{"compound": "Mg₃Pt₁₂Bi", "space_group": "P4/mmm", "system": "neutral Pt-site vacancy (site 5 of 5), simulation box of 32 atoms", "method": "r²SCAN", "mean density of states in a window of roughly ±0.4 eV centred on EF [states/eV per atom]": 0.641}
{"compound": "TaTi₃Si₂Ge₂", "space_group": "Pmm2", "system": "Nb incorporated on the Ta sublattice, 1 in every 4 substituted", "method": "HSE06", "mean density of states in a window of roughly ±0.4 eV centred on EF [states/eV per atom]": 0.391}
{"compound": "PdAl₂", "space_group": "Fm3̄m", "method": "HSE06", "mean density of states in a window of roughly ±0.4 eV centred on EF [states/eV per atom]": 0.328}
{"compound": "IrPt₄", "space_group": "I4/m", "method": "PBEsol", "mean density of states in a window of roughly ±0.4 eV centred on EF [states/eV per atom]": 1.401}
{"compound": "Ti2CdC", "space_group": "P63/mmc", "method": "SOGGA", "mean density of states in a window of roughly ±0.4 eV centred on EF [states/eV per atom]": 0.687}
{"compound": "Ti₅Sn₃", "space_group": "P6₃/mcm", "system": "K incorporated on the Ti sublattice (15-fold site), 1 in every 20 substituted", "method": "r²SCAN", "mean density of states in a window of roughly ±0.4 eV centred on EF [states/eV per atom]": 0.830}
{"compound": "ordered Hf₀.₅Ti₂.₅Rh₄In", "space_group": "P2/m", "method": "HSE06", "mean density of states in a window of roughly ±0.4 eV centred on EF [states/eV per atom]": 0.511}
{"compound": "SrPd₄Si₂", "space_group": "P4₂/mnm", "method": "HSE06", "mean density of states in a window of roughly ±0.4 eV centred on EF [states/eV per atom]": 0.378}
{"compound": "Pt₅Cu₇", "space_group": "C2/m", "system": "neutral interstitial O atom, simulation box of 36 atoms", "method": "HSE06", "mean density of states in a window of roughly ±0.4 eV centred on EF [states/eV per atom]": 0.365}
{"compound": "Ru₂B₃", "space_group": "P6₃/mmc", "method": "LDA", "mean density of states in a window of roughly ±0.4 eV centred on EF [states/eV per atom]": 0.201}
{"compound": "VMnFeAl", "space_group": "F4̄3m", "method": "optB88-vdW", "mean density of states in a window of roughly ±0.4 eV centred on EF [states/eV per atom]": 0.809, "DOS spin polarization near EF [%]": -55.63, "maximum site-projected spin moment [Bohr magnetons]": 0.791}
{"compound": "NbMoCoAl₉", "space_group": "P312", "system": "Ga incorporated on the Al sublattice (site 3 of 4), 1 in every 27 substituted", "method": "HSE06", "mean density of states in a window of roughly ±0.4 eV centred on EF [states/eV per atom]": 0.394}
{"compound": "epsilon-Ti₂N", "method": "vdW-DF3-opt1", "mean density of states in a window of roughly ±0.4 eV centred on EF [states/eV per atom]": 0.517}
{"compound": "ScTi₃", "space_group": "Pmmn", "method": "PBEsol", "mean density of states in a window of roughly ±0.4 eV centred on EF [states/eV per atom]": 1.248}
{"compound": "ZrMn2V", "space_group": "P4/mmm", "method": "PBEsol", "mean density of states in a window of roughly ±0.4 eV centred on EF [states/eV per atom]": 0.883, "DOS spin polarization near EF [%]": -23.61, "maximum site-projected spin moment [Bohr magnetons]": 0.509}
{"compound": "Sc₃Rh₂In₄", "space_group": "P6̄", "method": "r²SCAN+SOC", "mean density of states in a window of roughly ±0.4 eV centred on EF [states/eV per atom]": 0.508}
{"compound": "Pd₂AgSn", "space_group": "P4/mmm", "system": "neutral Pd self-interstitial, simulation box of 32 atoms", "method": "PBEsol", "mean density of states in a window of roughly ±0.4 eV centred on EF [states/eV per atom]": 0.458}
{"compound": "Fe6Co3Pt4Ni3", "space_group": "Cmmm", "system": "Cr substituting for Fe (next to 2 Co, 4 Fe, 2 Ni and 4 Pt), 1 in 12", "method": "HSEsol", "mean density of states in a window of roughly ±0.4 eV centred on EF [states/eV per atom]": 0.282, "DOS spin polarization near EF [%]": -29.65, "M_tot per cell [Bohr magnetons]": 59.55, "maximum site-projected spin moment [Bohr magnetons]": 3.483}
{"compound": "K₃ZrTa₂O₉", "space_group": "P3̄m1", "method": "r²SCAN+rVV10", "mean density of states in a window of roughly ±0.4 eV centred on EF [states/eV per atom]": 0.394}
{"compound": "L12 Ni₃Fe", "space_group": "Pm3̄m", "system": "Be incorporated on the Ni sublattice, 1 in every 24 substituted", "method": "r²SCAN", "mean density of states in a window of roughly ±0.4 eV centred on EF [states/eV per atom]": 0.608, "DOS spin polarization near EF [%]": -59.70, "maximum site-projected spin moment [Bohr magnetons]": 3.141}
{"compound": "TaMoN", "space_group": "P4/nmm", "system": "Cr incorporated on the Mo sublattice, 1 in every 8 substituted", "method": "LDA", "mean density of states in a window of roughly ±0.4 eV centred on EF [states/eV per atom]": 0.298}
{"compound": "Sc₂GeSe", "space_group": "R3̄m", "system": "neutral Se-site vacancy, simulation box of 28 atoms", "method": "r²SCAN", "mean density of states in a window of roughly ±0.4 eV centred on EF [states/eV per atom]": 0.298}
{"compound": "Sr₂AgGeSi₂", "space_group": "Fmmm", "system": "C incorporated on the Si sublattice, 1 in every 8 substituted", "method": "HISS", "mean density of states in a window of roughly ±0.4 eV centred on EF [states/eV per atom]": 0.127}
{"compound": "Fe₃As", "space_group": "Pm3̄n", "system": "neutral Fe-site vacancy, simulation box of 32 atoms", "method": "N12", "mean density of states in a window of roughly ±0.4 eV centred on EF [states/eV per atom]": 0.779, "DOS spin polarization near EF [%]": -37.60, "M_tot per cell [Bohr magnetons]": 53.34, "maximum site-projected spin moment [Bohr magnetons]": 2.448}